Simulation summary

According to HSE06-D3//r2SCAN+rVV10, Si(NMe2)4 adsorbed on α-cristobalite SiO2(101) with 4.9 single silanols per nm² (molecularly adsorbed at 0.61 per nm²) (remark: the same calculation in r2SCAN+rVV10 missed its lab check) has an energy of adsorption, negative when adsorption is favorable of -0.99 eV.